Computed values

Compound & Space group & System & Functional & Remark & Result \\
\hline
calcium difluoride & Fm3̄m & In incorporated on the Ca sublattice (In(Ca)), under the most favourable growth conditions for the dopant, Δμ_In = 0 eV and Δμ_Ca = -5.21 eV relative to the elemental phases & r²SCAN with HSE06 band edges & not checked against measurements & formation energy in the +1 charge state with the Fermi level at the valence band maximum -5.17 eV; formation energy in the 0 charge state with the Fermi level at the valence band maximum 1.13 eV; formation energy in the -1 charge state with the Fermi level at the valence band maximum 7.15 eV; formation energy in the -2 charge state with the Fermi level at the valence band maximum 16.48 eV; formation energy (E_F = E_g/2) -0.45 eV \\
rupture of the silicon–oxygen bond of the low-k organosilicate model compound Si(CH₃)₃-OH by H₃PO₄ in an aqueous medium & - & adduct-free direct pathway, 1 M etchant, 3 added explicit waters & r²SCAN-D4/SMD//B3LYP-D4 & this method missed its lab check; a structure keeps a stray imaginary mode & Gibbs energy of activation at 25 °C taken as the largest increase from the reactants or any preceding minimum 94.0 kJ/mol; lg(k/s⁻¹) per bond from Eyring theory at 25 °C and c(etchant) = 1 mol/L -3.7 \\
sapphire (aluminium oxide) & - & N-N pair (N(O)–N(O)), charge -1, spin 1/2, about C1 symmetry, nucleus: Al with 5 O at 1.87 to 1.98 Å and 1 N at 1.88 Å, 1.88 Å from the atom with the most spin & HSE06 hybrid DFT & the isotropic part lacks core polarization & aluminum-27 A-tensor principal value closest to zero -14.7 MHz; intermediate-magnitude principal component of A(²⁷Al) -18.9 MHz; largest-magnitude principal value of the ²⁷Al hyperfine tensor -19.5 MHz \\
CH3NC(CH3)NCH2 adsorbed on Al-terminated RuAl(100) & - & - & detailed balance with unit sticking on optB88-vdW//rev-vdW-DF2 & the same calculation in rev-vdW-DF2 missed its lab check on binding energies & log10 of the desorption rate constant in s⁻¹ at 200 °C -17.3; log10 of the desorption rate constant in s⁻¹ at 300 °C -10.9; log10 of the desorption rate constant in s⁻¹ at 400 °C -6.4 \\
hydrogenated amorphous silicon nitride (SiN:H) with 20% H (modelled as Si44N62H26) & - & reaction Si-N + H2S → Si-SH + H-N of one molecule with one Si-N bond, at one 1.79 Å bond picked for a low transition state, for a low product and as typical, with the attacked Si bonded to 1 H and 3 N, and the leaving N to 1 H and 2 Si at angles of 109° and 136° to the bond, with the molecule beside it, before it reacts & r²SCAN+rVV10 & the glass is a bond-switching model & leaving-group distance d(Si–N_lg) at the attacked Si 1.79 Å; Si–S_mol distance at the attacked Si 3.01 Å; distance between the attacking molecule's sulfur and the transferring hydrogen 1.35 Å; interatomic distance between the departing N and the migrating H 3.76 Å \\
a-SiCN:H with 39 at.% H (modeled as Si₃₆N₂₂C₂₈H₅₄) & - & reaction Si-N + H2O → Si-OH + H-N of one molecule with one Si-N bond, single representative site, Si-N length 1.72 Å, attacked Si coordination 3 N + 1 C, leaving N coordination 1 H + 2 Si, angles at N of 118 and 128 deg to the bond & transition-state theory on r²SCAN+rVV10 & not checked against measurements; the glass is a bond-switching model; other bonds change too; rough, as the saddle's unstable mode wasn't resolved; leaves out any barrier to the bond's final parting; no tunnelling or back reaction & pre-exponential factor including the ZPE term at 900 °C (log10 of the value in s⁻¹) 10.7 \\
monoclinic HfO2 & P21/c & C on O's site next to interstitial H, on the O site with 4 Hf neighbours at a mean 2.20 Å, net spin 1 μB at charge -2 and 0 μB at charge -3 & DD-r²SCAN & one charge is never the lowest (negative U); the pair isn't bound at some charges; the host also self-traps holes; from an extrapolated curve; such barriers missed their lab check, and real ones can be far lower & classical hole-capture energy barrier from the crossing of the configuration-coordinate curves, initial charge -3 2.06 eV \\
gaseous Fe(MeCp)2 & - & - & ωB97M-V//PBE0-D3(BJ) & - & ground-state 2S+1 1 \\
the reaction W(N(CH3)2)2* → W(N(CH3)2)* + N(CH3)2* on W(110) & - & - & harmonic transition-state theory on r²SCAN+rVV10//rev-vdW-DF2 & the same calculation in rev-vdW-DF2 missed its lab check on barriers & log10(k_f/s⁻¹) at 200 °C -0.8; log10(k_f/s⁻¹) at 300 °C 1.7; log10(k_f/s⁻¹) at 400 °C 3.4; log10(k_rev/s⁻¹) at 300 °C, per site at unit coverages 8.9 \\
F-loss channel forming InF(OH)⁻ in DEA to gaseous InF₂(OH) & - & - & B2GP-PLYP-D3(BJ)//ωB97X-D3(BJ) & not checked against measurements & thermodynamic threshold energy at 0 K 1.58 eV \\
pristine Mo(110) compared with an amorphous Si₃N₄ surface carrying 4.3 NH₂ and 4.3 NH groups per nm² & - & initial uptake of tetrakis(dimethylamido)molybdenum after the inhibitor bis(dimethylamino)dimethylsilane (100 Pa; a full layer wherever it stays), precursor gas at 10 Pa & transition-state theory on rev-vdW-DF2//r²SCAN+rVV10 (no better than guessing on published processes) & this method missed its lab check on sticking probabilities; first steps on ideal surfaces, not a film's selectivity; one patch of a glass that a learned potential made; the reference surface relaxed to a lower form; the slab has a lower form; this approach missed its lab check on selectivity; uptake on Mo(110) may be too high & log10 of the ratio of the uptake rate on Mo(110) to that on Si₃N₄ at 150 °C -16.1; log10 of the ratio of the uptake rate on Mo(110) to that on Si₃N₄ at 250 °C -13.5; log10 of the ratio of the uptake rate on Mo(110) to that on Si₃N₄ at 350 °C -11.8 \\
wurtzite zinc(II) oxide & - & As incorporated on the Zn sublattice (As(Zn)), charge +2, spin 1/2, about C3v symmetry, nucleus: Zn with 4 O at 1.93 to 2.09 Å, 3.33 Å from the atom with the most spin, mean of 6 alike & DD-PBE0 on HSE06 geometries & this charge is never the stable one; the isotropic part lacks core polarization & ⁶⁷Zn Fermi contact parameter a 6.64 MHz; Zn-67 anisotropic HFCC A_dip (A∥ = A_iso + 2A_dip) 0.65 MHz \\
bimolecular gas-phase insertion step SiF₂ + Al(CH₃)₂Cl → Al(SiF₂CH₃)(CH₃)Cl & - & - & PBE0-D3(BJ)//ωB97X-D3(BJ) & - & enthalpy of reaction at 298 K -145.9 kJ/mol \\
zinc-blende SiGe & - & vacancy-F pair (V(Ge)–Fᵢ), an ordered alloy, charge -2, spin 1/2, about Cs symmetry, nucleus: Ge with 3 Si at 2.39 to 2.45 Å, with the most spin, mean of 2 alike & PBEsol on HSE06 geometries & - & site spin magnetisation (Voronoi-cell integration) 0.151 electrons \\
isolated system of one neutral argon atom and one neutral bromine atom & - & most stable electronic state found within the spin-unrestricted approach & scalar-relativistic r²SCAN & - & N↑ − N↓ at 1.8 Å separation 1; N↑ − N↓ at 2 Å separation 1; N↑ − N↓ at 2.2 Å separation 1; N↑ − N↓ at 2.4 Å separation 1; N↑ − N↓ at 2.6 Å separation 1; N↑ − N↓ at 2.8 Å separation 1 \\
amorphous phase of In-Ga-Zn-O with 5:1:3 cation stoichiometry & - & O atom (of a hydroxyl; neighbours In at 2.25 Å (which has 6 O), In at 2.33 Å (5 O), In at 2.42 Å (6 O); H at 0.988 Å; 0.99 Å from the defect) at interstitial H (charge -1; as a hydroxyl; nearest metals Zn at 2.6 Å, In at 2.8 Å, In at 2.9 Å, In at 3.1 Å and In at 3.1 Å) & LAK ΔSCF on r²SCAN geometries & a learned potential made the glass; metals trap two of the electrons, and in HSE06 such forms are almost never as stable as charge +1; includes a lasting rearrangement of the glass; without the cell's charged background, about 0.2 eV higher per unit of positive charge & E_B(O 1s) − ⟨E_B(O 1s, defect-free film)⟩ 0.58 eV \\
(100) surface of β-ZrF₄ with one ZrF₄ unit added & - & reaction Zr(hfac)3* + F* → ZrF(hfac)3(g) at the added Zr atom (originally bonded to 6 F), A = 1.54 nm² per surface cell & ωB97M-V//r²SCAN+rVV10 & not checked against measurements; crowded by its periodic images & E_des of the etch product 2.81 eV \\
L12 ZrRh₃ & - & - & RPBE & not checked against measurements & areal ballistic conductance for transport normal to the (001) plane 0.986 ×10¹⁵ S/m²; areal ballistic conductance for transport normal to the (110) plane 1.00 ×10¹⁵ S/m²; areal ballistic conductance for transport normal to the (111) plane 1.03 ×10¹⁵ S/m²; orientation-averaged ballistic conductance per unit area 1.01 ×10¹⁵ S/m² \\
regular silicon-silicon bond near the interface of SiO₂ on Si₀.₇₅Ge₀.₂₅(001) biaxially strained to match silicon & - & 1.6 Å into the Si0.75Ge0.25 from interface 1, total charge 0, reaction: Si-Si + HCl → Si-Cl + H-Si & HISS & one path at one site in one model; more than one step, with one saddle converged; not checked against measurements & energy barrier from the initial state to the transition state 1.65 eV; reverse barrier 1.17 eV \\
surface reaction CCHCHCHCC_ads → CCHCHCHC_ads + C_ads over Ru(0001) & - & - & RPBE//rev-vdW-DF2 & not checked against measurements & surface reaction energy ΔE, each adsorbate in its own cell -0.70 eV \\
N at the coincidence interface of Rh(111) with N-terminated WC-type TaN(0001) & - & minimum-energy site, areal solute density 1/1.00 nm⁻², commensurate 16:13 surface cells, θ = 13.9°, ε(TaN) = 1.5%, 1.5% & r2SCAN meta-GGA & an idealized interface, with no sites tried inside the TaN & r_min(N–Rh) measured from the solute 1.95 Å; Bader charge on the N solute atom -0.86 e; Voronoi volume of the N solute 10.5 Å^3 \\
sinoite (disilicon dinitride oxide) & - & vacancy-H pair (V(O)–Hᵢ), charge -2, spin 1/2, about C1 symmetry, nucleus: N with 3 Si at 1.70 to 1.83 Å, 3.46 Å from the atom with the most spin & PBEsol on HSE06 geometries & - & a_iso(¹⁴N) 40.8 MHz; b(¹⁴N) in A∥ = a + 2b 1.66 MHz; C_Q(¹⁴N) -1.99 MHz; site spin magnetisation (Voronoi-cell integration) 0.054 electrons \\
the gas-phase dissociative electron attachment e⁻ + MoCp2F2 → MoCp2F⁻ + F & - & - & ωB97M-V//ωB97X-D3(BJ) & not checked against measurements & thermodynamic threshold energy at 0 K 3.14 eV \\
bare NiSi(010), in the setting Pnma, whose b is the shortest axis & - & surface Ni atom (bonded to H and 4 Si, and to Si of the adsorbate; 0.1 Å above the adsorbate-free surface's top heavy atom) beside reacted SiH2 (split into SiH (on Ni and Si) and H (on Ni)), coverage 0.89 per nm² & r²SCAN ΔSCF on r²SCAN+rVV10 geometries & its lab check passed, but had no case like this; the thin slab distorts; the surface is metastable, as it has a lower form; other products may be lower & Ni 2p3/2 binding energy shift relative to the substrate peak -0.23 eV; Ni 2p3/2 BE shift from the substrate line (initial-state part only) -0.31 eV; final-state relaxation term in BE(Ni 2p3/2) − BE(substrate Ni 2p3/2) 0.08 eV \\
O interstitial in amorphous In-Zn-O (In:Zn = 1:5) & - & at a site where it rests at charge 0 as a peroxide ion, with O bonded to Zn at 1.96 Å, Zn at 2.01 Å, Zn at 2.17 Å, and O bonded to Zn at 2.05 Å, In at 2.20 Å, Fermi level at the conduction band minimum, against ½O2 & r2SCAN meta-GGA & a learned potential made the glass; not checked against measurements, and a related check on crystals missed; one site in one model & defect formation energy, q = 0 0.97 eV; defect formation energy, q = -2 0.00 eV \\
amorphous SiO₂ surface bearing 4.1 OH groups per nm² & - & reaction O-[C3H9Si]* + HfCp2Cl2 → O-Hf(C5H5)2Cl* + [C3H9Si]Cl (HfCp2Cl2 = dichlorobis(cyclopentadienyl)hafnium) at a full inhibitor layer of (dimethylamino)trimethylsilane (bound by SiMe3(NMe2) + H* → SiC3H9* + C2H7N; 2.8 per nm²), 1.45 nm² surface unit cell, gas-phase pressure of 10 Pa & transition-state theory on ωB97M-V//r²SCAN+rVV10 & not checked against measurements; a higher saddle may lie on the way; one patch of a glass that a learned potential made; the slab has a lower form; with estimated vibrations & Arrhenius activation energy for reaction from the adsorbed state (250 °C) 2.46 eV; log10 of the surface reaction rate constant relative to the adsorbed state, k in s⁻¹, T = 250 °C -13.1; log10 k_r (reverse reaction, k_r in s⁻¹) at 250 °C -5.0; log10 of the fraction of impinging molecules that react at 250 °C -24.5 \\
hydrogen interstitial (H_i) in low-density amorphous InGaZnO₄, density 5.24 g/cc & - & mean of the values at the individual sites & r²SCAN + transition-state theory & a learned potential made the glass; not checked against measurements & log10 of the intersite proton jump rate in Hz at 100 °C, lowest-barrier hop between O sites, charge state +1 4.4; log10 of the intersite proton jump rate in Hz at 250 °C, lowest-barrier hop between O sites, charge state +1 6.8; log10 of the intersite proton jump rate in Hz at 400 °C, lowest-barrier hop between O sites, charge state +1 8.2 \\
gaseous SnCl4(NH3) & - & name: amminetetrachlorotin & binary-encounter-Bethe (BEB) theory on Hartree-Fock orbitals with an ωB97M-V threshold & not checked against measurements & Maxwellian electron-impact ionization rate coefficient at T_e = 2 eV 3e-16 m³/s; Maxwellian electron-impact ionization rate coefficient at T_e = 3 eV 3e-15 m³/s; Maxwellian electron-impact ionization rate coefficient at T_e = 5 eV 2.3e-14 m³/s; Maxwellian electron-impact ionization rate coefficient at T_e = 10 eV 1.3e-13 m³/s \\
single Al adatom on the mixed Al/Sc-terminated (111) surface of L1_2-Al₃Sc & - & bulk-terminated surface & DFT (PBEsol) & not checked against measurements & 300 °C effective formation energy referred to the bulk crystal at stoichiometry 0.46 eV \\
bare Si(100) in the p(2×2) buckled-dimer reconstruction & - & Si atom (bonded to F and 3 C) of intact adsorbed SiMe3F, surface coverage 0.85 nm⁻² & r²SCAN on r²SCAN+rVV10 geometries & at best metastable, as a reacted form is lower; less sure, as electrons probably drifted into a level that the hole pulls down & atoms-in-molecules (AIM) charge on Si with the core vacancy present and its charge counted 2.08 e; ΔN_Bader of the adsorbate (core-hole state minus ground state, overestimates charge transfer) 0.16 \\
reaction Rh(CO)* → Rh* + CO* on Si-terminated MnP-type RhSi(011) (axes b < a < c) & - & - & rev-vdW-DF2 & this method missed its lab check & barrier height from the adsorbed reactant to the transition state 1.24 eV \\
gas-phase dipolar dissociation e⁻ + GaF₂(NH₂) → GaF₂⁻ + NH₂⁺ + e⁻ & - & - & B2GP-PLYP-D3(BJ)//ωB97X-D3(BJ) & not checked against measurements & thermodynamic threshold energy at 0 K 11.96 eV \\